With r2SCAN+rVV10, we obtain for the reaction Al(C2H5)2* + F* + Zn(C2H5)2(g) → Al(C2H5)3* + ZnF(C2H5)(g) at a top Al atom (originally bonded to 4 F and 2 O) on amorphous AlOF (in a rebuilt form of the surface, 1.39 nm² cell) (remark: not checked against measurements; a state may be metastable; one site of one small amorphous model) a ΔE_uptake of the ligand of 3.26 eV.
With PBEsol ΔSCF on r2SCAN+rVV10 geometries, we obtain for a surface Ru atom (bonded to 9 Ru, and to C of the adsorbate; 0.1 Å above the adsorbate-free surface's top heavy atom) beside reacted COS (split into CO (on Ru) and S (on Ru)) on bare Ru(0001) surface (adsorbate coverage of 0.99 per nm²) (remark: its lab check passed, but had no case like this; other products may be lower) a Ru 3d5/2 core-electron binding energy (CEBE) from EF on a scale anchored to one measured line of 279.90 eV and a XPS chemical shift of Ru 3d5/2 from the substrate component of -0.09 eV.
With r2SCAN, we obtain for an O atom (bonded to 1 In and 2 Ga; 2.80 Å from the defect) at interstitial H (charge -1; as H on metal; nearest metals Zn at 1.7 Å, In at 1.8 Å, Ga at 2.9 Å, Zn at 3.0 Å and In at 3.2 Å) in amorphous InGaZnO4 (remark: not checked against measurements; a learned potential made the glass; usually not the lowest form at this charge; includes a lasting rearrangement of the glass; without the cell's charged background, about 0.2 eV higher per unit of positive charge; with the core hole its sign may differ) an initial-state contribution to the O 1s binding energy shift from the average over O atoms in the defect-free film of 0.10 eV and an initial-state O 1s core-level binding energy shift relative to the same atom in the defect-free structure of -0.02 eV.
With transition-state theory on r2SCAN+rVV10, we obtain for the reaction O-H* + RuO4 → O-RuO3(OH)* at a full inhibitor layer of trimethoxy(phenyl)silane (bound by SiPh(OMe)3 + H* → SiC8H11O2* + CH4O; 2.1 per nm²), less one molecule per cell, on amorphous SiO2 with 4.1 OH per nm² (1.45 nm² cell, gas at 10 Pa) (remark: not checked against measurements; a lower path may exist; one patch of a glass that a learned potential made; the reference layer relaxed to a lower form; the slab has a lower form; with estimated vibrations) a log10 of the pre-exponential factor for the reaction from the adsorbed state in s⁻¹ at 250 °C of 11.2 and a base-10 logarithm of the unimolecular rate constant from the adsorbed state in s⁻¹ at 250 °C of -1.9.